ordered Ga₀.₅Al₀.₅BAs₂ (space group Amm2, orthorhombic); optB86b-vdW; volume 18 A^3/atom
CaO₂ (calcium peroxide) (space group Pna2₁, orthorhombic), (001)-plane biaxial strain: -1%; BLYP; E(ε) − E(0) 1.356 meV atom⁻¹; average in-plane stress (tensile positive) -1.528 GPa
barium strontium iron oxide BaSr₂FeO₅ (space group Immm, orthorhombic); HSE06; total magnetic moment per atom 0.4 μB/atom
Al1 B1 P2 (space group P-4m2, tetragonal), (001)-plane biaxial strain: +1%; PBEsol; lowest q = 0 optical phonon frequency ν_opt (minus sign if imaginary) 180.9 1/cm; κl,avg (300 K) 81.88 W/(m K); κph(300 K) perpendicular to the c axis 87.72 W/(m K); lattice thermal conductivity parallel to c (300 K) 70.18 W/(m K); isotopically pure lattice thermal conductivity κ_pure at 300 K, averaged over x, y and z 83.02 W/(m K)
ordered Ba₀.₅Sr₀.₅LaI₅ (space group C2, monoclinic); AM05 (remark: doubtful: the cell and its end members may not have kept one structure); formation energy referenced to the C2/c phases of BaLaI₅ and SrLaI₅ 0.810 meV atom⁻¹
calcium aluminum selenide CaAl₂Se₄ (space group I-4, tetragonal); SOGGA (remark: doubtful: it relaxed to a cell whose proportions differ from the given one's by over 8%); lowest q = 0 optical phonon frequency ν_opt (minus sign if imaginary) 78.95 1/cm; orientationally averaged electronic relative permittivity εr,∞ 6.325; long-wavelength refractive index n∞ averaged over polarisation directions 2.515; optical birefringence (extraordinary minus ordinary) -0.130
cesium lithium aluminum chloride Cs₂LiAlCl₆ (space group Fm-3m, cubic), at a pressure of 0.5 GPa; PBEsol (remark: without LO-TO splitting); highest phonon wavenumber at q = 0 (without LO–TO splitting) 342 1/cm
Ag2 Ge1 Te4 Zn1 (space group I-4, tetragonal), [100], [001] shear strain component = +3.6%; r2SCAN; E(ε) − E(0) 2.875 meV atom⁻¹; τ_shear 0.839 GPa
cadmium germanium phosphide chalcopyrite, uniaxially strained by -1.5% along [001]; MGGAC; theoretical Eg^dir 1.861 eV; vs expt.: unstrained CdGeP2 (chalcopyrite, I-42d): band gap 1.72 eV (298 K, direct)
cadmium indium antimonide Cd₉InSb₂ (space group P-3m1, trigonal); r2SCAN; lowest q = 0 optical phonon frequency ν_opt (minus sign if imaginary) -35.11 1/cm
Ag3AuTe2 (space group R32); HLE16 (remark: doubtful); hole conductivity effective mass (directional harmonic mean) 1.101 m₀
hafnium palladium silicide Hf₂PdSi₂ (space group Immm, orthorhombic); r2SCAN+SOC; density of states within about 0.2 eV of the Fermi energy 0.493 states/eV per atom
La1 Lu1 O7 Si2 (space group C2, monoclinic); r2SCAN; ρ 5.419 g/cm³; average nearest-neighbor distance ⟨dNN⟩ 1.745 Å; lattice parameter along the a axis 7.048 Å; b 9.041 Å; unit cell dimension c 4.718 Å; lattice parameter β (conventional cell) 100.7 °
ordered Cd₀.₄Hg₀.₄Zn₀.₂S (space group I-4m2, tetragonal), (001)-plane biaxial strain: -0.5%; r2SCAN; E(ε) − E(0) 0.192 meV atom⁻¹; average in-plane stress (tensile positive) -0.257 GPa
MnRuSn4 (space group I422); MACE-MPA-0 (machine-learned potential); frequency of the highest optical mode at Γ in the computed cell 184.1 1/cm; formation energy referenced to the I4/mcm phases of MnSn₂ and RuSn₂ -30.77 meV atom⁻¹
CoIn₄ intermetallic (space group I4/mmm, tetragonal); LDA; volume 22 A^3/atom